Q: What does PBEsol give for VMn2 [I4/mmm]?
A: The Debye temperature from elastic constants is 585.4 K.

Task: estimate the HSEsol result for orthorhombic ZnFeRuY<sub>2</sub> [No. 44].
Answer: N(E) within ~0.2 eV of E<sub>F</sub> 0.445 states/eV per atom, spin polarization near the Fermi level -0.98 % and maximum site-projected spin moment 2.905 μB

Task: estimate the PBEsol result for tetragonal AlZnCuAu [No. 99].
Answer: product of resistivity and electron mean free path, averaged over directions 10.70 10⁻¹⁶ Ω m², ab-plane ρ × λ 10.19 10⁻¹⁶ Ω m², out-of-plane (c-axis) ρλ product 11.90 10⁻¹⁶ Ω m² and Poisson's ratio (Hill) 0.388

Task: estimate the rev-vdW-DF2 result for Ga2TeSe [R3m] (+1.5% biaxial strain in the (0001) plane).
Answer: energy difference ΔE with respect to the unstrained lattice 2.859 meV atom⁻¹ and mean biaxial stress (tension positive) 1.232 GPa

Task: estimate the r2SCAN result for tetragonal Pd<sub>2</sub>Mn<sub>3</sub> [No. 123] (remark: not the ground state; doubtful: it relaxed to a cell whose proportions differ from the given one's by over 8%).
Answer: N(E) within ~0.2 eV of E<sub>F</sub> 0.474 states/eV per atom, spin polarization near the Fermi level -36.14 %, Voigt–Reuss–Hill shear modulus 43.13 GPa, Young's modulus E in the Hill approximation 116.0 GPa, elastic constant C<sub>11</sub> 146.4 GPa and elastic constant C<sub>12</sub> 128.3 GPa

Q: What does GW (G₀W₀@PBE) give for rhombohedral BiLiS<sub>2</sub> [No. 166] (-0.75% biaxial strain in the (0001) plane)?
A: The calculated band gap E<sub>g</sub> is 2.02 eV.

Task: estimate the v2-sregTM result for Hf3Cu2Ag [Cmm2].
Answer: N(E) within ~0.4 eV of E<sub>F</sub> 0.525 states/eV per atom

Task: estimate the optB88-vdW result for monoclinic Zn<sub>2</sub>Ca<sub>2</sub>SiGe [No. 12].
Answer: calculated band gap E<sub>g</sub> 0.00 eV

Q: What does r2SCAN give for rhombohedral YLiSe<sub>2</sub> [No. 166] (on the lattice of LiYS2)?
A: The calculated band gap E<sub>g</sub> is 1.42 eV.

Task: estimate the LDA result for tetragonal In<sub>4</sub>GaPd [No. 123] (remark: doubtful).
Answer: N(E) within ~0.2 eV of E<sub>F</sub> 0.326 states/eV per atom

Task: estimate the PET-MAD-S 1.6 (machine-learned potential) result for orthorhombic Mg<sub>2</sub>AsN<sub>3</sub> [No. 36].
Answer: min. optical phonon freq. at Γ (imag. as negative) 190.5 1/cm, orientation-averaged phonon thermal conductivity at 300 K 39.33 W/mK and isotopically pure lattice thermal conductivity κ<sub>pure</sub> at 300 K, averaged over x, y and z 40.56 W/mK

Q: What does PBEsol give for monoclinic YInSc<sub>2</sub>N<sub>4</sub> [No. 8] (remark: without LO-TO splitting)?
A: The maximum zone-center phonon frequency (no LO-TO splitting) is 601 1/cm.

Q: What does PBEsol give for hexagonal PbAuLa [No. 186]?
A: The crystallographic density D<sub>x</sub> is 11.43 g/cm3, the mean NN distance is 2.973 Å, the a is 4.843 Å, the c is 7.771 Å and the average of the 7 shortest interatomic distances from the Au site is 3.030 Å.

Task: estimate the r2SCAN result for InAl3NSb3 [R3m].
Answer: mean atomic volume 24.5 Å³/atom

Q: What does PBEsol give for CuAl3P2Se2 [P-4m2] (-1% biaxial strain in the (001) plane) (remark: without LO-TO splitting)?
A: The maximum zone-center phonon frequency (no LO-TO splitting) is 452 1/cm.

Q: What does r2SCAN give for rhombohedral MgCaTe<sub>2</sub> [No. 166] (-1.2% biaxial strain in the (0001) plane)?
A: The a is 4.304 Å, the c is 21.61 Å, the crystallographic density D<sub>x</sub> is 4.594 g/cm3, the mean NN distance is 3.028 Å, the min. Te–1NN distance is 2.985 Å and the distance from Te to its farthest first-shell neighbor is 3.157 Å.

Q: What does PBEsol give for Cs2CaMgF6 [Fm-3m] (remark: without LO-TO splitting)?
A: The maximum zone-center phonon frequency (no LO-TO splitting) is 422 1/cm.

Task: estimate the PET-OMat-S (machine-learned potential) result for cubic Cu<sub>2</sub>C [No. 225].
Answer: enthalpy of formation 0.89 eV per atom

Task: estimate the r2SCAN result for monoclinic MoBa<sub>3</sub>O<sub>6</sub> [No. 12] (+2% biaxial strain in the (010) plane, other dimensions held).
Answer: ε(0) 46.0

Q: What does BEEF-vdW give for orthorhombic Al<sub>9</sub>WTi<sub>2</sub> [No. 69]?
A: The N(E) within ~0.4 eV of E<sub>F</sub> is 0.305 states/eV per atom.

Q: What does PBEsol+D3(BJ) give for Ag2HgGeTeSSe2 [P1] (remark: doubtful: it includes the strain energy of another functional's geometry)?
A: The enthalpy of formation is -0.09 eV per atom.

Q: What does r2SCAN+rVV10 give for ZnPbP2 [I-42d] (remark: doubtful: the gap is so narrow that the bands may be crossed or inverted)?
A: The calculated E<sub>g</sub> (direct) is 0.129 eV.

Q: What does PBEsol+D3 give for Rb3KTe2 [P-4m2]?
A: The calculated band gap E<sub>g</sub> is 2.04 eV.

Task: estimate the r2SCAN+D3(BJ) result for BaSiF6 [Fm-3m] (+1.5% biaxial strain in the (001) plane) (remark: without LO-TO splitting).
Answer: maximum zone-center phonon frequency (no LO-TO splitting) 711 1/cm